Relaxed structures from a DFT study of Al substituting for Hf at the (-111) twin boundary in monoclinic HfO2

They can include metastable forms and reference structures, such as a clean host or a free molecule. Learned potentials proposed many of the starting structures, and made any amorphous part.

A periodic cell (1 Al, 119 Hf and 240 O atoms, charge -1), relaxed in r2SCAN:
360
Lattice="10.2331 -6.5272 0 9.9524 6.5272 0 3.0351 1.2752 31.4417" pbc="T T T"
O 1.638 0.702 0.034
O 8.366 0.701 0.033
O 15.094 0.702 0.035
O 10.017 -2.734 0.256
O 6.509 3.792 0.257
O 13.24 3.793 0.258
Hf 9.933 -4.945 0.516
O 6.255 -0.58 0.472
O 12.983 -0.58 0.471
Hf 6.428 1.581 0.515
Hf 13.157 1.581 0.516
O 9.479 5.947 0.47
Hf 8.261 -1.387 0.726
Hf 14.989 -1.387 0.725
Hf 11.484 5.141 0.727
Hf 5.049 -2.075 1.146
Hf 11.777 -2.074 1.145
Hf 8.272 4.452 1.142
O 6.968 -2.947 1.22
O 13.695 -2.947 1.219
Hf 3.251 1.537 1.244
Hf 9.98 1.537 1.243
Hf 16.708 1.537 1.245
O 10.191 3.58 1.221
O 3.457 -0.624 1.585
O 10.185 -0.624 1.584
O 16.914 -0.624 1.583
O 11.496 -4.097 1.832
O 7.991 2.43 1.83
O 14.72 2.43 1.833
O 8.714 -4.903 2.146
O 5.209 1.624 2.145
O 11.938 1.624 2.145
O 7.977 -0.95 2.794
O 14.706 -0.95 2.793
O 11.201 5.578 2.795
O 5.199 -1.779 3.182
O 11.926 -1.779 3.181
O 8.422 4.748 3.18
O 3.007 1.324 3.417
O 9.735 1.324 3.416
O 16.464 1.324 3.417
Hf 3.18 -0.865 3.712
Hf 9.907 -0.865 3.711
Hf 16.637 -0.865 3.709
O 9.755 -2.905 3.835
O 6.251 3.622 3.835
O 12.98 3.623 3.836
Hf 11.703 -3.824 3.983
Hf 8.199 2.703 3.981
Hf 14.928 2.704 3.986
Hf 8.46 -4.467 4.155
Hf 4.956 2.059 4.154
Hf 11.685 2.06 4.152
O 10.407 -5.353 4.317
O 6.902 1.173 4.316
O 13.631 1.174 4.317
Hf 6.717 -0.858 4.411
Hf 13.445 -0.858 4.409
Hf 9.94 5.67 4.41
O 6.944 -3.052 4.723
O 13.672 -3.052 4.721
O 10.169 3.476 4.719
O 4.723 0.035 4.914
O 11.451 0.036 4.913
O 18.18 0.034 4.913
O 8.635 -0.752 5.301
O 15.364 -0.751 5.298
O 11.858 5.777 5.302
O 11.488 -3.379 5.975
O 7.987 3.147 5.973
O 14.714 3.148 5.978
O 8.687 -4.199 6.342
O 5.182 2.328 6.341
O 11.91 2.332 6.341
O 6.462 -1.087 6.558
O 13.19 -1.085 6.555
O 9.686 5.44 6.557
Hf 6.695 -3.283 6.877
Hf 13.42 -3.285 6.872
Hf 9.924 3.244 6.87
O 3.002 1.209 6.985
O 9.73 1.209 6.982
O 16.459 1.209 6.985
Hf 4.948 0.319 7.13
Hf 11.676 0.321 7.127
Hf 18.405 0.319 7.128
Hf 8.433 -0.349 7.316
Hf 15.158 -0.344 7.309
Hf 11.656 6.18 7.316
O 3.65 -1.238 7.427
O 10.381 -1.24 7.427
O 17.107 -1.239 7.427
Hf 10.19 -3.272 7.564
Hf 6.687 3.253 7.557
Hf 13.415 3.257 7.566
O 10.43 -5.467 7.873
O 6.924 1.058 7.872
O 13.65 1.064 7.87
O 8.205 -2.364 8.078
O 14.931 -2.361 8.068
O 11.429 4.167 8.079
O 8.627 3.351 8.447
O 12.125 -3.177 8.453
O 15.353 3.358 8.458
O 4.735 0.728 9.122
O 11.464 0.741 9.117
O 18.199 0.739 9.118
O 1.94 -0.066 9.505
O 8.671 -0.079 9.495
O 15.391 -0.069 9.489
O 9.947 -3.498 9.707
O 6.439 3.022 9.693
O 13.169 3.033 9.705
Hf 6.673 0.831 10.027
Hf 13.403 0.834 10.027
Hf 20.136 0.831 10.028
O 6.491 -1.203 10.131
O 13.208 -1.203 10.099
O 9.714 5.323 10.111
Hf 8.433 -2.086 10.291
Hf 15.154 -2.09 10.259
Hf 11.657 4.443 10.292
Hf 8.417 3.77 10.447
Hf 11.911 -2.747 10.462
Hf 15.137 3.777 10.471
O 13.862 -3.647 10.586
O 10.372 2.881 10.596
O 17.097 2.878 10.592
Hf 3.45 0.847 10.735
Hf 10.183 0.84 10.723
Hf 16.898 0.848 10.714
O 10.391 -1.346 11.027
O 17.124 -1.347 10.976
O 13.619 5.184 11.028
O 8.199 1.748 11.225
O 14.916 1.755 11.234
O 11.682 -4.768 11.264
O 5.382 0.924 11.601
O 12.117 0.908 11.605
O 18.849 0.904 11.606
O 14.923 -1.62 12.236
O 8.216 -1.655 12.285
O 11.428 4.913 12.278
O 12.127 -2.447 12.616
O 8.631 4.084 12.6
O 15.372 4.066 12.617
O 16.657 0.606 12.85
O 3.21 0.622 12.883
O 9.94 0.602 12.877
Hf 16.898 -1.576 13.118
O 6.439 2.917 13.124
O 13.154 2.936 13.144
Hf 10.162 -1.544 13.207
Hf 13.368 4.967 13.194
O 9.917 -3.587 13.252
Hf 11.867 -4.44 13.428
Hf 8.373 2.063 13.402
Hf 15.097 2.077 13.425
Hf 5.162 1.375 13.637
Hf 11.89 1.379 13.639
Hf 18.595 1.367 13.619
O 7.101 0.496 13.803
O 13.851 0.512 13.823
Hf 6.96 -1.6 13.884
Hf 13.697 -1.572 13.859
O 20.567 0.517 13.863
Hf 10.166 4.948 13.882
O 13.751 -3.74 14.131
O 17.029 2.746 14.13
O 10.282 2.787 14.075
O 5.017 -0.755 14.436
O 18.417 -0.744 14.433
O 11.77 -0.75 14.469
O 15.63 -1.482 14.681
O 8.861 -1.343 14.778
O 12.083 5.174 14.783
O 8.138 2.614 15.409
O 14.804 2.762 15.41
O 11.613 -3.743 15.472
O 5.359 2.147 15.539
O 12.083 2.11 15.546
O 18.725 1.713 15.667
O 6.844 -1.976 16.089
O 9.984 4.66 16.05
O 13.722 -1.778 16.154
O 3.52 0.398 16.223
O 10.241 0.399 16.217
Hf 13.661 -4.071 16.336
O 16.616 0.298 16.314
Hf 16.782 2.384 16.35
Hf 10.146 2.465 16.305
Al 15.446 -1.082 16.429
Hf 5.076 -0.958 16.599
Hf 18.5 -0.657 16.576
Hf 11.868 -0.817 16.692
Hf 8.486 -0.551 16.735
Hf 11.697 5.977 16.749
Hf 10.216 -4.101 16.999
O 6.525 0.341 17.006
Hf 6.747 2.387 16.967
Hf 13.417 2.454 17.02
O 16.79 -2.038 17.141
O 10 -1.946 17.239
O 20.083 0.375 17.2
O 13.213 4.588 17.263
O 12.932 0.571 17.504
O 12.156 -4.911 17.603
O 8.628 1.555 17.597
O 15.345 1.992 17.711
O 4.68 2.576 17.928
O 18.132 2.567 17.916
O 11.308 2.752 17.935
O 12.124 -1.796 18.49
O 8.595 4.935 18.458
O 15.334 4.903 18.532
O 8.207 -0.869 18.845
O 14.972 -0.859 18.785
O 11.463 5.682 18.868
O 6.89 2.623 19.145
O 10.376 -3.904 19.156
O 13.549 2.671 19.236
Hf 10.179 -1.753 19.444
Hf 16.884 -1.719 19.368
O 10.383 0.312 19.42
O 17.107 0.343 19.426
O 3.651 0.343 19.476
Hf 13.386 4.794 19.473
Hf 15.109 1.181 19.585
Hf 11.918 -5.308 19.685
Hf 8.401 1.203 19.677
Hf 11.633 1.888 19.807
Hf 4.919 1.892 19.866
Hf 18.351 1.893 19.863
O 13.196 -3.775 20.122
Hf 6.67 -1.76 20.11
Hf 13.447 -1.726 20.055
O 9.66 2.746 20.095
O 16.412 2.748 20.129
Hf 9.872 4.788 20.067
O 6.444 0.449 20.405
O 13.171 0.421 20.385
O 19.895 0.448 20.402
O 15.393 -2.62 20.635
O 8.662 -2.621 20.659
O 11.841 3.916 20.666
O 11.462 -1.775 20.999
O 18.158 -1.784 20.972
O 14.673 4.76 21.033
O 15.347 0.722 21.639
O 8.626 0.684 21.663
O 11.843 7.225 21.671
O 4.688 1.565 22.045
O 11.414 1.564 22.007
O 18.146 1.569 22.044
O 13.64 -1.536 22.242
O 10.101 4.997 22.244
O 6.904 -1.534 22.267
Hf 13.401 0.658 22.519
Hf 20.119 0.651 22.549
O 10.372 -3.83 22.635
Hf 6.668 0.648 22.554
O 6.865 2.692 22.627
O 13.581 2.699 22.648
Hf 8.413 -2.941 22.826
Hf 15.134 -2.941 22.809
Hf 11.621 3.585 22.802
Hf 11.668 -2.283 22.972
Hf 8.147 4.246 22.962
Hf 14.878 4.235 23.001
O 9.711 -1.4 23.184
O 16.432 -1.4 23.167
Hf 9.911 0.645 23.24
Hf 16.613 0.648 23.227
O 12.919 5.127 23.19
Hf 3.171 0.642 23.253
O 9.662 2.832 23.544
O 13.167 -3.693 23.555
O 16.39 2.833 23.563
O 5.154 -0.272 23.778
O 11.891 -0.267 23.761
O 18.607 -0.271 23.768
O 7.954 0.591 24.144
O 14.676 0.583 24.132
O 21.404 0.591 24.148
O 15.336 -3.42 24.808
O 11.825 3.105 24.812
O 18.561 3.106 24.818
O 11.419 -2.6 25.171
O 7.911 3.926 25.163
O 14.639 3.928 25.18
O 3.401 0.863 25.409
O 10.134 0.861 25.402
O 16.855 0.863 25.402
Hf 13.394 -3.483 25.715
O 6.88 -1.446 25.743
O 13.61 -1.445 25.739
Hf 9.888 3.045 25.71
Hf 16.619 3.04 25.722
O 10.102 5.082 25.741
Hf 11.649 -0.579 25.93
Hf 18.373 -0.578 25.928
Hf 14.872 5.949 25.942
Hf 8.158 0.105 26.124
Hf 14.885 0.107 26.117
Hf 11.378 6.632 26.128
O 6.189 0.982 26.318
O 12.918 0.981 26.313
O 19.643 0.981 26.319
Hf 9.901 -3.497 26.38
Hf 6.394 3.031 26.372
Hf 13.113 3.029 26.376
O 16.398 -1.31 26.648
O 9.671 -1.31 26.653
O 12.892 5.218 26.656
O 11.869 -4.394 26.957
O 8.366 2.132 26.953
O 15.093 2.132 26.956
O 14.662 -3.55 27.332
O 11.153 2.977 27.333
O 17.887 2.977 27.337
O 11.887 -1.24 27.878
O 18.613 -1.24 27.878
O 15.111 5.284 27.885
O 7.936 -0.214 28.274
O 14.664 -0.214 28.27
O 11.158 6.313 28.277
O 10.134 -3.289 28.516
O 6.629 3.238 28.51
O 13.354 3.238 28.513
Hf 9.848 -1.104 28.811
Hf 16.576 -1.104 28.807
Hf 13.071 5.421 28.814
O 3.323 0.963 28.91
O 10.051 0.963 28.91
O 16.779 0.964 28.911
Hf 8.061 1.824 29.092
Hf 14.79 1.823 29.092
Hf 21.519 1.823 29.096
Hf 4.76 2.42 29.307
Hf 11.487 2.42 29.309
Hf 18.217 2.42 29.311
Hf 13.113 -1.148 29.474
Hf 9.604 5.379 29.475
Hf 16.337 5.38 29.479
O 6.23 0.926 29.628
O 12.959 0.925 29.627
O 19.686 0.925 29.63
O 13.031 -3.309 29.768
O 9.526 3.218 29.767
O 16.255 3.218 29.768
O 8.406 -1.966 30.059
O 15.134 -1.967 30.054
O 11.629 4.561 30.061
O 11.161 -0.948 30.306
O 17.887 -0.948 30.305
O 14.384 5.58 30.309
O 7.558 2.603 31.118
O 14.286 2.604 31.118
O 21.015 2.604 31.119

A periodic cell (120 Hf and 240 O atoms), relaxed in r2SCAN:
360
Lattice="10.2331 -6.5272 0 9.9524 6.5272 0 3.0351 1.2752 31.4417" pbc="T T T"
O 1.639 0.7 0.037
O 8.367 0.7 0.037
O 15.095 0.7 0.037
O 10.014 -2.737 0.261
O 6.508 3.789 0.261
O 13.237 3.79 0.261
Hf 9.937 -4.948 0.52
O 6.258 -0.583 0.467
O 12.985 -0.583 0.466
Hf 6.432 1.579 0.522
Hf 13.16 1.579 0.521
O 9.482 5.945 0.466
Hf 8.265 -1.389 0.732
Hf 14.993 -1.389 0.731
Hf 11.489 5.138 0.731
Hf 5.053 -2.075 1.142
Hf 11.781 -2.075 1.143
Hf 8.277 4.451 1.141
O 6.973 -2.947 1.229
O 13.701 -2.947 1.228
Hf 3.254 1.537 1.247
Hf 9.982 1.537 1.247
Hf 16.71 1.537 1.246
O 10.198 3.58 1.229
O 3.464 -0.624 1.582
O 10.192 -0.624 1.583
O 16.921 -0.624 1.581
O 11.501 -4.096 1.832
O 7.997 2.431 1.831
O 14.725 2.431 1.831
O 8.72 -4.908 2.146
O 5.215 1.62 2.147
O 11.943 1.619 2.147
O 7.986 -0.94 2.793
O 14.714 -0.941 2.792
O 11.211 5.588 2.791
O 5.208 -1.772 3.179
O 11.936 -1.771 3.18
O 8.432 4.755 3.178
O 3.015 1.328 3.418
O 9.744 1.328 3.418
O 16.473 1.328 3.417
Hf 3.194 -0.859 3.708
Hf 9.921 -0.858 3.709
Hf 16.65 -0.859 3.706
O 9.766 -2.899 3.827
O 6.261 3.628 3.828
O 12.989 3.628 3.826
Hf 11.715 -3.817 3.981
Hf 8.21 2.71 3.98
Hf 14.938 2.71 3.979
Hf 8.472 -4.458 4.148
Hf 4.967 2.068 4.151
Hf 11.695 2.068 4.15
O 10.419 -5.345 4.322
O 6.914 1.183 4.322
O 13.642 1.182 4.321
Hf 13.455 -0.85 4.406
Hf 6.727 -0.849 4.407
Hf 9.953 5.676 4.403
O 6.958 -3.042 4.715
O 13.686 -3.043 4.717
O 10.181 3.485 4.716
O 4.736 0.044 4.913
O 11.463 0.043 4.916
O 18.192 0.043 4.911
O 8.649 -0.747 5.301
O 15.378 -0.747 5.297
O 11.874 5.778 5.298
O 11.505 -3.359 5.971
O 8.001 3.165 5.971
O 14.728 3.167 5.968
O 8.703 -4.182 6.337
O 5.198 2.346 6.34
O 11.924 2.345 6.339
O 6.477 -1.074 6.556
O 13.206 -1.075 6.555
O 9.702 5.452 6.553
Hf 6.716 -3.268 6.861
Hf 13.443 -3.269 6.867
Hf 9.938 3.259 6.866
O 3.019 1.223 6.973
O 9.748 1.223 6.98
O 16.477 1.224 6.976
Hf 4.967 0.335 7.122
Hf 11.693 0.333 7.119
Hf 18.427 0.332 7.11
Hf 1.722 -0.329 7.303
Hf 8.449 -0.329 7.307
Hf 15.179 -0.329 7.302
O 3.67 -1.221 7.435
O 10.398 -1.222 7.436
O 17.126 -1.221 7.429
Hf 10.21 -3.258 7.554
Hf 6.705 3.272 7.554
Hf 13.432 3.271 7.551
O 10.45 -5.449 7.861
O 6.943 1.079 7.865
O 13.666 1.077 7.861
O 8.223 -2.345 8.073
O 14.951 -2.343 8.075
O 11.446 4.184 8.074
O 12.148 -3.168 8.449
O 8.644 3.366 8.448
O 15.372 3.363 8.44
O 4.759 0.761 9.114
O 11.49 0.754 9.122
O 18.23 0.752 9.107
O 1.958 -0.043 9.495
O 8.688 -0.042 9.5
O 15.412 -0.043 9.49
O 9.966 -3.481 9.698
O 6.461 3.045 9.697
O 13.194 3.049 9.697
Hf 13.413 0.846 10.007
Hf 6.699 0.863 10.017
Hf 20.163 0.853 10.018
O 6.509 -1.176 10.088
O 13.231 -1.183 10.096
O 9.734 5.345 10.107
Hf 8.455 -2.067 10.262
Hf 15.18 -2.066 10.261
Hf 11.678 4.461 10.265
Hf 11.934 -2.726 10.449
Hf 8.436 3.8 10.449
Hf 15.164 3.825 10.43
O 13.891 -3.62 10.594
O 10.392 2.901 10.588
O 17.11 2.9 10.582
Hf 3.474 0.871 10.717
Hf 10.204 0.869 10.727
Hf 16.955 0.858 10.69
O 10.41 -1.32 10.998
O 17.139 -1.329 10.993
O 13.633 5.208 11.002
O 11.712 -4.749 11.249
O 8.212 1.779 11.248
O 14.941 1.771 11.228
O 5.413 0.936 11.6
O 12.166 0.94 11.627
O 18.88 0.937 11.604
O 8.217 -1.625 12.258
O 14.94 -1.578 12.254
O 11.448 4.913 12.263
O 12.148 -2.425 12.596
O 8.653 4.103 12.597
O 15.39 4.101 12.574
O 16.694 0.625 12.825
O 3.22 0.631 12.857
O 9.962 0.633 12.857
O 6.443 2.961 13.147
O 9.935 -3.569 13.159
Hf 10.175 -1.526 13.157
Hf 16.901 -1.536 13.156
O 13.198 2.958 13.185
Hf 13.4 5.001 13.167
Hf 15.115 2.076 13.258
Hf 11.873 -4.415 13.389
Hf 8.378 2.11 13.393
Hf 5.172 1.388 13.625
Hf 18.621 1.395 13.643
Hf 11.908 1.404 13.659
O 7.144 0.547 13.845
Hf 6.997 -1.564 13.871
Hf 13.725 -1.58 13.869
O 20.582 0.555 13.877
Hf 10.214 4.959 13.867
O 13.916 0.596 13.966
O 13.758 -3.743 14.082
O 10.266 2.775 14.096
O 16.878 2.736 14.153
O 5.057 -0.71 14.377
O 11.801 -0.713 14.399
O 18.494 -0.728 14.408
O 8.91 -1.298 14.727
O 15.624 -1.332 14.741
O 12.112 5.21 14.75
O 11.617 -3.668 15.486
O 5.341 2.178 15.522
O 18.786 2.204 15.528
O 8.114 2.839 15.487
O 12.086 2.209 15.554
O 14.819 3.284 15.788
O 13.619 -1.951 16.076
O 6.976 -1.929 16.075
O 10.103 4.591 16.074
O 3.535 0.341 16.214
O 10.273 0.38 16.198
O 16.982 0.381 16.214
Hf 13.655 -4.123 16.315
Hf 10.142 2.437 16.325
Hf 16.846 2.464 16.357
Hf 5.017 -1.136 16.522
Hf 11.785 -0.996 16.558
Hf 18.492 -0.994 16.558
Hf 15.177 -0.556 16.717
Hf 8.453 -0.54 16.725
Hf 11.669 5.987 16.736
O 6.477 0.311 16.934
Hf 10.19 -4.119 16.971
O 13.193 0.349 16.999
O 19.913 0.356 16.997
Hf 6.684 2.355 16.976
Hf 13.397 2.43 17.034
O 16.676 -1.977 17.244
O 9.957 -1.966 17.251
O 13.101 4.583 17.326
O 15.299 1.503 17.541
O 12.096 -5.007 17.569
O 8.599 1.52 17.579
O 4.643 2.523 17.932
O 18.094 2.555 17.94
O 11.354 2.549 17.957
O 12.104 -1.713 18.488
O 8.597 4.811 18.486
O 15.315 4.821 18.495
O 8.184 -0.872 18.846
O 14.912 -0.879 18.839
O 11.381 5.682 18.872
O 10.36 -3.928 19.157
O 6.859 2.59 19.157
O 13.589 2.599 19.185
Hf 10.149 -1.763 19.435
Hf 16.877 -1.77 19.426
O 3.614 0.302 19.501
O 10.354 0.295 19.482
O 17.08 0.295 19.464
Hf 13.36 4.788 19.462
Hf 11.874 -5.34 19.687
Hf 8.381 1.179 19.685
Hf 15.11 1.171 19.679
Hf 4.887 1.86 19.869
Hf 11.612 1.86 19.881
Hf 18.343 1.86 19.87
O 13.161 -3.802 20.089
Hf 6.648 -1.768 20.096
Hf 13.38 -1.77 20.099
O 9.651 2.722 20.105
O 16.379 2.719 20.079
Hf 9.868 4.761 20.103
O 6.413 0.414 20.403
O 13.142 0.411 20.402
O 19.859 0.423 20.413
O 8.624 -2.648 20.647
O 15.357 -2.649 20.645
O 11.844 3.885 20.655
O 11.432 -1.825 21.003
O 7.921 4.709 21.002
O 14.662 4.708 21.013
O 8.594 0.681 21.673
O 15.323 0.686 21.665
O 11.812 7.217 21.674
O 4.662 1.549 22.045
O 11.391 1.549 22.047
O 18.113 1.553 22.043
O 6.88 -1.555 22.26
O 13.608 -1.555 22.257
O 10.097 4.975 22.262
O 10.341 -3.849 22.646
Hf 6.645 0.632 22.563
Hf 13.374 0.633 22.562
Hf 20.099 0.637 22.566
O 6.84 2.675 22.643
O 13.566 2.676 22.648
Hf 8.387 -2.959 22.832
Hf 15.116 -2.962 22.831
Hf 11.61 3.568 22.836
Hf 11.639 -2.306 22.997
Hf 8.132 4.221 22.997
Hf 14.863 4.22 23.002
O 9.685 -1.416 23.179
O 16.411 -1.416 23.176
O 12.906 5.113 23.178
Hf 3.149 0.628 23.261
Hf 9.878 0.627 23.262
Hf 16.607 0.627 23.26
O 13.146 -3.712 23.564
O 9.641 2.815 23.564
O 16.369 2.815 23.566
O 5.134 -0.289 23.777
O 11.864 -0.288 23.775
O 18.587 -0.286 23.777
O 14.659 0.567 24.148
O 7.93 0.569 24.152
O 21.386 0.571 24.153
O 15.319 -3.437 24.819
O 11.814 3.091 24.822
O 18.542 3.09 24.82
O 11.4 -2.613 25.177
O 7.894 3.915 25.176
O 14.623 3.914 25.179
O 3.385 0.848 25.411
O 10.114 0.847 25.412
O 16.84 0.848 25.411
Hf 13.38 -3.497 25.732
O 6.865 -1.459 25.747
O 13.593 -1.459 25.747
Hf 9.875 3.031 25.733
Hf 16.604 3.03 25.733
O 10.088 5.069 25.747
Hf 11.634 -0.593 25.951
Hf 18.362 -0.592 25.951
Hf 14.858 5.935 25.952
Hf 8.142 0.09 26.142
Hf 14.87 0.091 26.142
Hf 11.366 6.618 26.143
O 6.174 0.969 26.325
O 12.902 0.969 26.323
O 19.63 0.969 26.325
Hf 9.884 -3.511 26.39
Hf 6.379 3.016 26.389
Hf 13.107 3.016 26.392
O 9.658 -1.324 26.661
O 16.386 -1.324 26.66
O 12.881 5.204 26.661
O 11.856 -4.406 26.962
O 8.352 2.121 26.962
O 15.08 2.121 26.963
O 14.651 -3.56 27.34
O 11.146 2.967 27.341
O 17.875 2.967 27.341
O 11.879 -1.256 27.887
O 18.607 -1.256 27.887
O 15.102 5.271 27.888
O 7.928 -0.224 28.281
O 14.656 -0.224 28.28
O 11.151 6.303 28.281
O 10.123 -3.301 28.521
O 6.618 3.226 28.52
O 13.346 3.226 28.522
Hf 9.842 -1.115 28.823
Hf 16.57 -1.115 28.823
Hf 13.065 5.412 28.824
O 3.317 0.953 28.913
O 10.045 0.953 28.914
O 16.774 0.953 28.913
Hf 8.056 1.815 29.109
Hf 14.785 1.815 29.109
Hf 21.513 1.815 29.109
Hf 4.755 2.407 29.319
Hf 11.483 2.407 29.321
Hf 18.211 2.407 29.32
Hf 13.107 -1.158 29.486
Hf 9.602 5.369 29.486
Hf 16.331 5.369 29.486
O 6.226 0.915 29.638
O 12.955 0.914 29.638
O 19.683 0.914 29.639
O 13.03 -3.317 29.771
O 9.525 3.21 29.771
O 16.253 3.21 29.771
O 8.402 -1.971 30.072
O 15.13 -1.971 30.07
O 11.626 4.558 30.073
O 11.157 -0.956 30.312
O 17.885 -0.956 30.312
O 14.381 5.571 30.312
O 7.559 2.601 31.12
O 14.287 2.601 31.12
O 21.016 2.601 31.12
